DFT results

ωB97X-D3(BJ) predicts that gaseous Cu(dmap)⁺ (doublet, cation of: (1-dimethylamino-2-propoxo)copper) has a Hirshfeld charge on the Cu atom of 0.73 e, a Hirshfeld charge on the 1-dimethylamino-2-propoxo ligand of 0.26 e, a Hirshfeld spin population on the Cu atom of 0.44 and a Hirshfeld spin population on the 1-dimethylamino-2-propoxo ligand of 0.56.

ωB97X-D3(BJ) predicts that gaseous CuCl(NMe3) (name: chloro(trimethylamine)copper) has a Hirshfeld charge on the Cu atom of 0.24 e, a Hirshfeld charge on the Cl atom of -0.48 e and a Hirshfeld charge on the trimethylamine ligand of 0.24 e.

ωB97X-D3(BJ) gives gaseous Cu(thd)⁻ (doublet, anion of: (2,2,6,6-tetramethyl-3,5-heptanedionato)copper) a Hirshfeld charge on the Cu atom of -0.30 e, a Hirshfeld charge on the 2,2,6,6-tetramethyl-3,5-heptanedionato ligand of -0.70 e, a Hirshfeld spin population on the Cu atom of 0.92 and a Hirshfeld spin population on the 2,2,6,6-tetramethyl-3,5-heptanedionato ligand of 0.08.

ωB97X-D3(BJ) predicts that gaseous Cu(acac)(CO)⁺ (doublet, cation of: (acetylacetonato)(carbonyl)copper) has a Hirshfeld charge on the Cu atom of 0.47 e, a Hirshfeld charge on the acetylacetonato ligand of 0.42 e, a Hirshfeld charge on the carbonyl ligand of 0.12 e, a Hirshfeld spin population on the Cu atom of 0.01, a Hirshfeld spin population on the acetylacetonato ligand of 0.98 and a Hirshfeld spin population on the carbonyl ligand of 0.00.